formula, space group, case, method, remark, result
amorphous SiO2 with 4.1 OH per nm², -, "reaction O-H* + HfCl4 → O-HfCl3* + HCl at a full inhibitor layer of trimethoxy(phenyl)silane (bound by SiPh(OMe)3 + H* → SiC8H11O2* + CH4O; 2.1 per nm²), 1.45 nm² cell, gas at 10 Pa", transition-state theory on rev-vdW-DF2//r2SCAN+rVV10, not checked against measurements; one patch of a glass that a learned potential made; the slab has a lower form; with estimated vibrations, "log₁₀ of the net reaction rate per surface site (s⁻¹) at 150 °C, side reactions ignored 3.7; log₁₀ of the net reaction rate per surface site (s⁻¹) at 250 °C, side reactions ignored 2.8; log₁₀ of the net reaction rate per surface site (s⁻¹) at 350 °C, side reactions ignored 2.1"
MgO, Fm-3m, Li on Mg's site, HSE, not checked against measurements, emission linewidth at 300 K for electron capture by the 0 charge state 0.68 eV
Rh(CH3)F5* on Al/Rh-terminated RhAl(110), -, -, optB88-vdW//rev-vdW-DF2, "the same calculation in rev-vdW-DF2 missed its lab check; some starts fell apart, so it may be short-lived", "formation energy taking Rh(s), CH4(g), HF(g) and H2(g) as the reference states 0.55 eV"
free pair of neutral lithium and iridium atoms, -, "lowest electronic state found, unrestricted calculation", scalar-relativistic r2SCAN, -, ⟨S^2⟩ at 0.125 Å separation 0.00; ⟨S^2⟩ at 0.15 Å separation 0.00; ⟨S^2⟩ at 0.2 Å separation 0.00; ⟨S^2⟩ at 0.25 Å separation 0.00; ⟨S^2⟩ at 0.3 Å separation 0.00; ⟨S^2⟩ at 0.35 Å separation 0.00
Co-Al compound CoAl, "Pm-3m, No. 221", "[001](110) slip, ε_∥ = +2% (biaxial, in-plane, tension positive)", r²SCAN, not checked against measurements, "unstable stacking-fault energy, relaxed only along the normal 2184 mJ/m²; normalised shear displacement at the peak of the γ-line, out-of-plane relaxation only 0.5; maximum restoring stress, relaxation along the plane normal only 23.90 GPa"
gas-phase dissociation Al(MeCp)Me → AlMe + MeCp, -, -, CCSD(T)//ωB97X-D3(BJ), not checked against measurements, BDE at 0 K 1.91 eV
4H-SiC (P63mc) with Ga on 0.781% of the Si sites (3.8×10²⁰ cm⁻³), -, "periodic array of neutral dopants, site beside 4 C (hexagonal), at the undoped r2SCAN lattice, site symmetry 3m, no spin-orbit coupling", r²SCAN, "not checked against measurements; another form is close in energy, and other methods may prefer it; the mass is rough, as the band is strongly mixed", zone-folding-corrected Fermi velocity ratio v_F(doped)/v_F(undoped band) 0.97
the aqueous equilibrium [Au(H2O)2]⁺ + C6H5N3 ⇌ [Au(C6H5N3)(H2O)]⁺ + H2O, -, "ligand, in any protonation state: benzotriazole", DLPNO-CCSD(T)/CBS//B3LYP-D4 plus ωB97M-V/SMD solvation with no outer waters, the same calculation in ωB97M-V/SMD missed its lab check; the method's mean absolute error on like measurements is 9.5 log units, log10 of the complex formation constant at 25 °C 10.8
dissociation of gaseous Al(CF3)Cl2⁺ into isomerized Al(CF3)Cl⁺ and atomic Cl, -, -, ωB97M-V//ωB97X-D3(BJ), not checked against measurements, dissociation energy D_0 0.84 eV
TiN(100) (clean surface), -, "Mo(C6H6)2 adsorbed on a full inhibitor layer of butanethiol (bound by BuSH → C4H9S* + ½ H2; 5.6 per nm²), less one molecule per cell,, surface cell area 1.78 nm²", r2SCAN+rVV10, not checked against measurements; a structure isn't fully relaxed; the reference layer relaxed to a lower form, non-dissociative adsorption energy (negative if bound) -0.60 eV
clean tungsten (110) surface, -, "reaction Hf(NEtMe)4 → C12H31HfN4* + H* (by C-H scission; Hf(NEtMe)4 = tetrakis(ethylmethylamido)hafnium) at a full inhibitor layer of butylphosphonic acid (bound by BuPO3H2 → PC4H10O3* + ½ H2; 5.4 per nm²), surface cell area 1.48 nm²", r2SCAN+rVV10, "not checked against measurements; from a constrained structure, not a true saddle", "apparent barrier (transition state vs. separated reactants) 7.00 eV; activation energy from the adsorbed state 7.73 eV; transition-state energy difference between the inhibited and uninhibited surfaces (inhibited − uninhibited, each at its best site) 10.41 eV"
amorphous In-Ga-Zn oxide (In:Ga:Zn = 1:2:1), -, "Ga atom (bonded to 4 O; 3.68 Å from the defect) at interstitial H (charge +1; as a hydroxyl; nearest metals Zn at 2.4 Å, Zn at 2.5 Å, Zn at 2.7 Å, Ga at 3.1 Å and Ga at 3.1 Å)", r²SCAN, "not checked against measurements; a learned potential made the glass; without the cell's charged background, about 0.2 eV higher per unit of positive charge; with the core hole its sign may differ", "initial-state Ga 1s core-level binding energy shift relative to the Ga average in the defect-free film 0.12 eV; Ga 1s binding energy shift in the initial-state approximation, relative to the same atom without the defect 0.02 eV"
"amorphous multicomponent oxide with In, Ga and Zn cations in a mole ratio of 3:1:1", -, "In atom (with a share of the trapped electrons; neighbours O at 2.12, 2.23, 2.25 and 2.28 Å; H at 2.03 Å; nearest metal Ga at 2.76 Å; 1.98 Å from the defect) at an O vacancy holding one H (charge -1; as H on metal; the missing O was bonded to 3 In and 1 Ga; nearest metals Ga at 1.4 Å, In at 2.0 Å, In at 2.5 Å, In at 3.6 Å and Ga at 3.9 Å)", r2SCAN ΔSCF, "not checked against measurements; a learned potential made the glass; metals trap two of the electrons, and in HSE06 such forms are almost never as stable as charge +1; without the cell's charged background, about 0.2 eV higher per unit of positive charge", In 3d core-level shift (CLS) from the mean In binding energy in the pristine film -0.20 eV
reaction Ru(C6H6)(chd)* → Ru(chd)* + C6H6* on Ru(0001) precovered with 7.5 O per nm², -, "1.59 nm² cell, chd: 1,3-cyclohexadiene", r2SCAN+rVV10//rev-vdW-DF2, the same calculation in rev-vdW-DF2 missed its lab check on clean surfaces' barriers; any barrier to entering the layer is left out; DFT didn't follow the whole path; the saddle is mainly another motion than the bond's breaking, transition-state energy relative to the gas-phase reactant -0.52 eV
gas-phase reaction InCl2(OSiH3) → InCl2 + OSiH3, -, -, a collision-limit estimate on ωB97M(2)//PBE0-D3(BJ), not checked against measurements, log10 of an upper bound on the high-pressure rate constant in s⁻¹ at 200 °C -21.9; log10 of an upper bound on the high-pressure rate constant in s⁻¹ at 300 °C -14.8; log10 of an upper bound on the high-pressure rate constant in s⁻¹ at 400 °C -9.9
"indium zinc oxide (amorphous, 1 In per 5 Zn)", -, "O atom (neighbours Zn at 1.95 Å (which has 3 O), Zn at 2.00 Å (4 O), Zn at 2.02 Å (3 O), Zn at 2.06 Å (4 O); 2.53 Å from the defect) at an O vacancy (charge +1; the missing O was bonded to 1 In and 3 Zn; nearest metals Zn at 1.3 Å, Zn at 1.7 Å, Zn at 2.3 Å, In at 2.6 Å and Zn at 3.3 Å)", r²SCAN, not checked against measurements; a learned potential made the glass; it may ionize in a larger cell; this form is never the stable one in HSE06, contact hyperfine parameter for O-17 -68.4 MHz; principal ¹⁷O hyperfine coupling constant of smallest magnitude -57.4 MHz; intermediate-magnitude principal component of the oxygen-17 hyperfine interaction -57.9 MHz; largest-magnitude principal component of the oxygen-17 hyperfine interaction -89.9 MHz